DFT results

| crystal | case | functional | remark | result |
|---|---|---|---|---|
| gaseous Ru(PhEt)(dmbd)⁺ | doublet, cation of: (2,3-dimethylbutadiene)(ethylbenzene)ruthenium | ωB97X-D3(BJ) | - | zero-point energy 8.330 eV |
| gaseous RuH(CO)4 | name: tetracarbonylhydridoruthenium | ωB97X-D3(BJ) | - | zero-point energy 1.107 eV |
| gaseous Mo(CO)4(NMe3)⁻ | doublet, anion of: tetracarbonyl(trimethylamine)molybdenum | ωB97X-D3(BJ) | - | zero-point energy 4.237 eV |
| gaseous IrO(OH)2 | name: dihydroxooxoiridium | ωB97X-D3(BJ) | - | zero-point energy 0.858 eV; lowest harmonic wavenumber 198 cm-1; highest harmonic wavenumber 3788 cm-1 |
| gaseous Co(O)H2 | name: dihydridooxocobalt | ωB97X-D3(BJ) | a species has a lower, rearranged form; the neutral has a lower form | zero-point energy 0.435 eV |
| gaseous SnEtCl2⁻ | singlet, anion of: dichloro(ethyl)tin | ωB97X-D3(BJ) | - | zero-point energy 1.807 eV |
| gaseous Pd(hfac)2⁺ | doublet, cation of: bis(hexafluoroacetylacetonato)palladium | ωB97X-D3(BJ) | - | zero-point energy 3.700 eV |
| gaseous MoCp(OMe)2⁻ | triplet, anion of: (cyclopentadienyl)dimethoxomolybdenum | ωB97X-D3(BJ) | - | zero-point energy 4.472 eV |
| gaseous Ti(OiPr)3⁻ | singlet, anion of: triisopropoxotitanium | ωB97X-D3(BJ) | - | zero-point energy 7.974 eV |
| gaseous Rh(O2CH)2 | name: bis(formato)rhodium | ωB97X-D3(BJ) | - | zero-point energy 1.334 eV |
| gaseous MoCl(NH2)⁺ | quartet, cation of: amidochloromolybdenum | ωB97X-D3(BJ) | - | zero-point energy 0.716 eV; lowest harmonic wavenumber 116 cm-1; highest harmonic wavenumber 3565 cm-1 |
| gaseous AlPhCl⁻ | singlet, anion of: chloro(phenyl)aluminium | ωB97X-D3(BJ) | - | zero-point energy 2.488 eV |